Calculated properties

lone Sb atom adsorbed on Cl-covered Si(100)-2×1 (two Cl per dimer, one on each Si atom) by r2SCAN+rVV10 (remark: the adatom is metastable, as it's lower once it enters or rearranges the surface) → d(ad–Cl), shortest, most stable site 3.91 Å, height h at the preferred adsorption site, above the top atom of the clean surface 2.82 Å, Bader charge in the ground-state adsorption site 0.06 e, magnitude of the adatom's Hirshfeld magnetic moment (spin only) at the lowest-energy site 2.84 μB